First-principles data

LiSn2 (space group P4/mmm) (compare: mixture) was studied in PBE, where its equilibrium volume V_0 (GGA-PBE) equals 23.55 A^3/atom and its energy of formation calculated with the PBE functional equals -0.207 eV atom⁻¹.
Within PBE, Rh2CaP2 (space group I4/mmm) (compare: structure) is found to have an equilibrium volume V_0 (GGA-PBE) of 15.86 A^3/atom and an energy of formation calculated with the PBE functional of -0.981 eV atom⁻¹.